First-principles data

* CHCHC_ads on rhodium (111): RPBE//rev-vdW-DF2 (remark: the same calculation in rev-vdW-DF2 missed its lab check) formation energy (against CH4(g) and H2(g)) 4.23 eV
* clean ruthenium (0001) surface, reaction [C5H6O2]H* + HfCp(NMe2)3 → [C5H6O2]Hf(C5H5)(NMe2)2* + HNMe2 (HfCp(NMe2)3 = (cyclopentadienyl)tris(dimethylamido)hafnium) at a full inhibitor layer of acetylacetone (enol) (bound by Hacac → C5H7O2* + ½ H2; 2.5 per nm²), less one molecule per cell,, in-plane cell area 1.57 nm²: r2SCAN+rVV10 Bader charge of the reacting O atom at the transition state -1.17 e, Bader charge of the reacting H atom at the transition state 0.62 e, Bader charge of the reacting Hf atom at the transition state 2.36 e, Bader charge of the reacting N atom at the transition state -1.26 e
* zinc-blende AlP (F-43m), O on P's site, charge +1, O relaxed off the site, no free-carrier scattering: PBEsol (partly with r2SCAN force constants) + T-matrix and Boltzmann transport (remark: the same calculation in r2SCAN missed its lab check on dopants that give free carriers; the defect's scattering is probably a little low) threshold defect concentration (lowering the lattice thermal conductivity at 300 K by 10%) 6.4e+18 cm⁻³, threshold defect concentration (lowering the lattice thermal conductivity at 300 K by 50%) 9.9e+19 cm⁻³
* amorphous Si3N4 surface with 4.3 NH2 and 4.3 NH groups per nm², surface N atom (bonded to 2 H and Si, and to Cl of the adsorbate; 0.9 Å below the adsorbate-free surface's top heavy atom) beside intact adsorbed Cl2, adsorption density 0.86 nm⁻²: r2SCAN on r2SCAN+rVV10 geometries (remark: one small patch, and a learned potential made the glass; the surface is metastable, as it has a lower form) Bader charge of N (ground state) -1.36 e, Bader charge of N (with the core hole, counting its charge) -1.35 e
* F solute atom at the [1-10]-axis Σ11 symmetric tilt CSL boundary on the (113) plane of fcc Ir, solute replacing Ir at 1.6 Å from the GB plane, coverage of 1 atom per 0.86 nm²: r2SCAN meta-GGA (remark: this method missed its lab check) segregation energy from a substitutional site in bulk Ir (negative if bound) -0.19 eV
* gaseous IrCl2, name: iridium dichloride: ωB97M-V//ωB97X-D3(BJ) change in the cation's energy on relaxing from the neutral's geometry -0.02 eV, change in the anion's energy on relaxing from the neutral's geometry -0.07 eV
* melt-quenched amorphous InGaZnO4 (quench rate 3 K/ps), O atom (bonded to 1 Ga and 3 Zn; 3.77 Å from the defect) at interstitial H (charge -1; as a hydroxyl; nearest metals Zn at 2.3 Å, Zn at 2.5 Å, In at 2.6 Å, In at 2.6 Å and Ga at 3.0 Å): r2SCAN meta-GGA (remark: not checked against measurements; a learned potential made the glass; it may ionize in a larger cell; metals trap two of the electrons, and in HSE06 such forms are almost never as stable as charge +1; without the cell's charged background, about 0.2 eV higher per unit of positive charge; with the core hole its sign may differ) initial-state O 1s binding-energy shift (relative to its element's mean in the defect-free film) -0.04 eV, initial-state O 1s binding-energy shift (relative to the same atom without the defect) -0.22 eV
* adlayer of NH2 on the Si-terminated (110) surface of Mo3Si, slab cell with a surface area of 1.35 nm²: rev-vdW-DF2 (remark: not checked against measurements; the surface itself rearranges; at best metastable in rev-vdW-DF2; a forced packing, past saturation) mean formation energy per adsorbate (17.7 per nm², against NH3(g) and H2(g)) 0.29 eV
* surface reaction SiO(ads) → O(ads) + Si(ads) on Mo(321): rev-vdW-DF2 (remark: the barrier may be too low, as DFT didn't follow the whole path) O-Si distance in the transition state (breaking bond) 2.39 Å, magnitude of the transition state's imaginary frequency (rigid slab) 175 cm-1, net Bader charge on the adsorbate in the transition state -1.13 e, zero-point correction to the forward barrier -0.03 eV
* a-InGaZnO (In:Ga:Zn = 3:1:1), O atom (neighbours In at 2.10 Å (which has 5 O), In at 2.12 Å (6 O), In at 2.12 Å (5 O); 2.23 Å from the defect) at an O vacancy (charge +2; the missing O was bonded to 3 In; nearest metals In at 2.2 Å, In at 2.2 Å, In at 2.7 Å, In at 3.4 Å and In at 3.6 Å): r2SCAN ΔSCF (remark: not checked against measurements; a learned potential made the glass; includes a lasting rearrangement of the glass; without the cell's charged background, about 0.2 eV higher per unit of positive charge) core-level O 1s binding-energy shift (relative to its element's mean in the defect-free film) 0.40 eV
* ZrPtAl (P-62m): r2SCAN meta-GGA lattice constant a 6.799 Å, lattice constant c 3.987 Å
* tetragonal perovskite barium titanate, Zn interstitial, μ_i = μ_i(pure element) for every species: rev-vdW-DF2 with HSE06 band edges (remark: the perfect host is probably unstable at 0 K; a lower state may be missing; not checked against measurements) formation energy with Fermi level in mid gap 1.76 eV, most stable charge with Fermi level in mid gap 2 e
* β-ZrF4(100) with one added ZrF4 unit, reaction Zr* + 4 F* + 2 H(Me2amd)(g) → ZrF2(Me2amd)2(g) + 2 HF(g) (Me2amd = N,N'-dimethylacetamidinate) at the added Zr atom (originally bonded to 6 F), 1.54 nm² cell: HSE06-D3(BJ)//r2SCAN+rVV10 (remark: r2SCAN+rVV10 missed its lab check on which materials etch) overall reaction energy per atom removed 2.34 eV
* (21-31) twin in hexagonal close-packed osmium: r2SCAN meta-GGA (remark: not checked against measurements) work of separation 6.10 J/m²
* a-InGaZnO (In:Ga:Zn = 1:1:4), O atom (bonded to 1 In, 1 Ga and 1 Zn; 3.37 Å from the defect) at an O vacancy (charge +2; the missing O was bonded to 1 Ga and 3 Zn; nearest metals Zn at 1.8 Å, Zn at 2.3 Å, Zn at 2.3 Å, Ga at 2.3 Å and Ga at 3.2 Å): r2SCAN meta-GGA (remark: such values missed their lab check; a learned potential made the glass; includes a lasting rearrangement of the glass) quadrupole coupling C_Q of ¹⁷O -3.25 MHz, field-gradient asymmetry η 0.65
* metal-ferroelectric-metal stack of (001)-oriented P4mm PbTiO3 and Pt(001) electrodes at zero bias, 17 cation planes thick, ending in TiO2, fcc Pt strained to fit the film, abrupt single-domain model, with Zr in place of all the outermost cations at its top interface, polarized toward the top interface, planes counted from the interface that the polarization points away from: r2SCAN+rVV10 (remark: not checked against measurements) density of states at the Fermi level in cation plane 1 0.036 per eV per cation, density of states at the Fermi level in cation plane 2 0.0029 per eV per cation, density of states at the Fermi level in cation plane 3 0.00060 per eV per cation, density of states at the Fermi level in cation plane 4 5.4e-05 per eV per cation, density of states at the Fermi level in cation plane 5 1.5e-05 per eV per cation, density of states at the Fermi level in cation plane 6 3.4e-06 per eV per cation